Calculated properties

MgZr2Nb (space group No. 123)
functional: DFT-r2SCAN
absorption of a small sphere in water (400 to 700 nm): 14 μm²/μm³
absorption of a small sphere in water (700 to 1350 nm): 6.0 μm²/μm³

Ti2AlSn (space group No. 123)
functional: DFT-r2SCAN
absorption of a small sphere in water (400 to 700 nm): 16 μm²/μm³
absorption of a small sphere in water (700 to 1350 nm): 6.9 μm²/μm³

SrLaAg10 (space group No. 47)
functional: DFT-r2SCAN
absorption of a small sphere in water (400 to 700 nm): 44 μm²/μm³
absorption of a small sphere in water (700 to 1350 nm): 4.0 μm²/μm³

Mg5Ag6 (space group No. 71)
functional: DFT-r2SCAN
absorption of a small sphere in water (400 to 700 nm): 12 μm²/μm³
absorption of a small sphere in water (700 to 1350 nm): 1.8 μm²/μm³

CaAu2Zn2Ga (space group No. 164)
functional: DFT-r2SCAN
absorption of a small sphere in water (400 to 700 nm): 11 μm²/μm³
absorption of a small sphere in water (700 to 1350 nm): 4.8 μm²/μm³

Pt5GeSb (space group P4/mmm)
functional: DFT-r2SCAN
absorption of a small sphere in water (400 to 700 nm): 11 μm²/μm³
absorption of a small sphere in water (700 to 1350 nm): 3.5 μm²/μm³

Ag4Se (space group No. 87)
functional: DFT-r2SCAN
absorption of a small sphere in water (400 to 700 nm): 16 μm²/μm³
absorption of a small sphere in water (700 to 1350 nm): 6.8 μm²/μm³

UNiC2 (space group No. 129)
functional: DFT-r2SCAN
absorption of a small sphere in water (400 to 700 nm): 14 μm²/μm³
absorption of a small sphere in water (700 to 1350 nm): 4.1 μm²/μm³

Mn2CoPtN (space group P4/mmm)
functional: DFT-r2SCAN
absorption of a small sphere in water (400 to 700 nm): 13 μm²/μm³
absorption of a small sphere in water (700 to 1350 nm): 4.2 μm²/μm³

LaY2Rh9 (space group No. 166)
functional: DFT-r2SCAN
absorption of a small sphere in water (400 to 700 nm): 12 μm²/μm³
absorption of a small sphere in water (700 to 1350 nm): 3.1 μm²/μm³

BaCa3Al8 (space group No. 160)
functional: DFT-r2SCAN
absorption of a small sphere in water (400 to 700 nm): 17 μm²/μm³
absorption of a small sphere in water (700 to 1350 nm): 5.1 μm²/μm³

CaPtGe2 (space group No. 71)
functional: DFT-r2SCAN
absorption of a small sphere in water (400 to 700 nm): 17 μm²/μm³
absorption of a small sphere in water (700 to 1350 nm): 6.8 μm²/μm³

Hf3AgC (space group No. 63)
functional: DFT-r2SCAN
absorption of a small sphere in water (400 to 700 nm): 21 μm²/μm³
absorption of a small sphere in water (700 to 1350 nm): 5.5 μm²/μm³

Zr3C2O (space group C2/m)
functional: DFT-r2SCAN
absorption of a small sphere in water (400 to 700 nm): 29 μm²/μm³
absorption of a small sphere in water (700 to 1350 nm): 6.1 μm²/μm³

La4PTe2Se (space group P2/m)
functional: r2SCAN+rVV10
absorption of a small sphere in water (400 to 700 nm): 11 μm²/μm³
absorption of a small sphere in water (700 to 1350 nm): 22 μm²/μm³

SrMg3Rh2 (space group No. 191)
functional: DFT-r2SCAN
absorption of a small sphere in water (400 to 700 nm): 23 μm²/μm³
absorption of a small sphere in water (700 to 1350 nm): 6.8 μm²/μm³

Rb3Ag2PdCl9 (space group P-3m1)
functional: r2SCAN+rVV10
absorption of a small sphere in water (400 to 700 nm): 32 μm²/μm³
absorption of a small sphere in water (700 to 1350 nm): 21 μm²/μm³

CaPtAuSb2 (space group No. 11)
functional: DFT-r2SCAN
absorption of a small sphere in water (400 to 700 nm): 17 μm²/μm³
absorption of a small sphere in water (700 to 1350 nm): 7.6 μm²/μm³

Pt2Cu3Zn (space group No. 65)
functional: DFT-r2SCAN
absorption of a small sphere in water (400 to 700 nm): 18 μm²/μm³
absorption of a small sphere in water (700 to 1350 nm): 4.5 μm²/μm³

Mo2IrPt (space group No. 47)
functional: DFT-r2SCAN
absorption of a small sphere in water (400 to 700 nm): 7.5 μm²/μm³
absorption of a small sphere in water (700 to 1350 nm): 3.0 μm²/μm³

CaCdGe (space group No. 189)
functional: DFT-r2SCAN
absorption of a small sphere in water (400 to 700 nm): 12 μm²/μm³
absorption of a small sphere in water (700 to 1350 nm): 1.4 μm²/μm³

Pd5Au4Zn (space group P4/mmm)
functional: DFT-r2SCAN
absorption of a small sphere in water (400 to 700 nm): 20 μm²/μm³
absorption of a small sphere in water (700 to 1350 nm): 5.4 μm²/μm³

Nb3AuC (space group No. 63)
functional: DFT-r2SCAN
absorption of a small sphere in water (400 to 700 nm): 13 μm²/μm³
absorption of a small sphere in water (700 to 1350 nm): 4.1 μm²/μm³

Y4RuSe2 (space group No. 63)
functional: r2SCAN+rVV10
absorption of a small sphere in water (400 to 700 nm): 19 μm²/μm³
absorption of a small sphere in water (700 to 1350 nm): 8.7 μm²/μm³

Sc5PtCu2 (space group No. 140)
functional: DFT-r2SCAN
absorption of a small sphere in water (400 to 700 nm): 23 μm²/μm³
absorption of a small sphere in water (700 to 1350 nm): 5.9 μm²/μm³

ZrCo4Rh (space group F-43m)
functional: DFT-r2SCAN
absorption of a small sphere in water (400 to 700 nm): 12 μm²/μm³
absorption of a small sphere in water (700 to 1350 nm): 3.5 μm²/μm³

Ba3Zn2In2Ge4 (space group No. 164)
functional: DFT-r2SCAN
absorption of a small sphere in water (400 to 700 nm): 12 μm²/μm³
absorption of a small sphere in water (700 to 1350 nm): 3.1 μm²/μm³

Sc4Mg3Pt (space group P4/mmm)
functional: DFT-r2SCAN
absorption of a small sphere in water (400 to 700 nm): 25 μm²/μm³
absorption of a small sphere in water (700 to 1350 nm): 7.2 μm²/μm³

YZr2In (space group No. 63)
functional: DFT-r2SCAN
absorption of a small sphere in water (400 to 700 nm): 19 μm²/μm³
absorption of a small sphere in water (700 to 1350 nm): 5.5 μm²/μm³

CrMn2Ru (space group No. 123)
functional: DFT-r2SCAN
absorption of a small sphere in water (400 to 700 nm): 9.9 μm²/μm³
absorption of a small sphere in water (700 to 1350 nm): 5.4 μm²/μm³

Ca3Pt3Tl2Pb (space group No. 38)
functional: DFT-r2SCAN
absorption of a small sphere in water (400 to 700 nm): 20 μm²/μm³
absorption of a small sphere in water (700 to 1350 nm): 5.5 μm²/μm³

Ta4Nb3Au2 (space group No. 12)
functional: DFT-r2SCAN
absorption of a small sphere in water (400 to 700 nm): 13 μm²/μm³
absorption of a small sphere in water (700 to 1350 nm): 3.9 μm²/μm³